Calculated properties

Compound, Symmetry, Case, Functional, Remark, Result
Ga4Sb3P, P-43m, -, LAK, -, theoretical minimum direct band gap 0.438 eV
Cu6SnWSe4S4, Imm2, (010) plane strained biaxially by +0.8%, DFT-PBEsol, -, average volume per atom 20.7 Å3/atom
Cu2ZnPbSe4, I-4, under 6 GPa pressure, DFT-r2SCAN, -, unit-cell parameter a 5.602 Å; c lattice constant 11.22 Å; mass per unit volume 6.748 g/cm^3; ⟨dNN⟩ 2.385 Å; minimum first-shell coordination distance d_min of Se 2.335 Å; maximum distance from Se to its first-shell neighbors 2.655 Å
ScGa2AlN4, P-42m, (100) plane strained biaxially by -0.8%, DFT-r2SCAN, -, c lattice constant 4.489 Å; mass per unit volume 4.689 g/cm^3; ⟨dNN⟩ 1.939 Å; minimum first-shell coordination distance d_min of Al 1.902 Å; maximum distance from Al to its first-shell neighbors 1.902 Å; out-of-plane strain ε⊥ for the (100) orientation 0.950 %
K2NaBr3, Immm, -, vdW-DF, -, bulk modulus K 18 GPa
PbS2, I4/mcm, -, PET-MAD-S 1.6 (machine-learned potential), -, formation energy -0.43 eV atom⁻¹
Li4H2O2BrCl, Pm, -, LC-ωPBE, -, theoretical bandgap energy 10.48 eV
Cu2Pt, Fd-3m, -, DFT-r2SCAN, -, intrinsic resistivity at 300 K 4.9 uOhm cm
TaW, Cmm2, -, WC, -, mean density of states in a window of roughly ±0.2 eV centred on EF 0.738 states/eV per atom
AuS, C2/m, -0.75% biaxial strain in the (100) plane, B3PW91, -, theoretical minimum direct band gap 2.701 eV
NbCo2Zn, Fm-3m, (001) plane strained biaxially by +1.2%, DFT-r2SCAN, without LO-TO splitting, highest phonon wavenumber at q = 0 (without LO–TO splitting) 230 cm⁻¹
Cu2MoBr6, R-3, "+2.4% biaxial strain in the (0001) plane, other dimensions held", HSE06+D3(BJ), doubtful, theoretical bandgap energy 0.44 eV
KBa2AsO5, Immm, -, DFT-PBEsol, doubtful, directionally averaged hole effective mass (harmonic mean) 2.221 mₑ
Ce2O2S, P-3m1, on the lattice of Sm2O2S, DFT (LDA), -, magnetic moment 0.27 Bohr magnetons per atom
Ca2BiNbO6, R-3, -, DFT-PBEsol, -, formation energy -2.54 eV atom⁻¹
Ta8Pd, I4/mmm, -, DFT-r2SCAN, -, mean density of states in a window of roughly ±0.2 eV centred on EF 0.703 states/eV per atom; GH 77.05 GPa; E_Hill 205.7 GPa; elastic tensor component C11 302.1 GPa; elastic tensor component C12 161.1 GPa; elastic tensor component C13 161.8 GPa
InAlGa2P2Bi2, Amm2, -, GAM, -, formation energy 0.16 eV atom⁻¹
B19 TiPt, Pmma, -, PET-OMat-S (machine-learned potential), without LO-TO splitting, highest phonon wavenumber at q = 0 (without LO–TO splitting) 237 cm⁻¹
YScSi, P4/nmm, -, HSEsol, -, mean density of states in a window of roughly ±0.2 eV centred on EF 0.486 states/eV per atom; GH 62.74 GPa; E_Hill 151.1 GPa; elastic tensor component C11 144.4 GPa; elastic tensor component C12 61.28 GPa; elastic tensor component C13 38.62 GPa
PdSi2, Fm-3m, -, DFT-PBEsol, without LO-TO splitting, highest phonon wavenumber at q = 0 (without LO–TO splitting) 271 cm⁻¹
CaZnIn5, P4/mmm, -, rSCAN, doubtful: it includes the strain energy of another functional's geometry, formation energy -0.22 eV atom⁻¹
TaWMo2, Cmmm, -, HISS, -, mean density of states in a window of roughly ±0.2 eV centred on EF 0.330 states/eV per atom; avg. Fermi velocity vF 7.476 10⁵ m/s
MoWS6, C2/m, -, PET-MAD-S 1.6 (machine-learned potential), -, average volume per atom 19.0 Å3/atom
ScPt2Si2, C2/m, -, HSE12, -, lowest optical phonon frequency at Γ (imaginary shown as negative) 93.28 cm⁻¹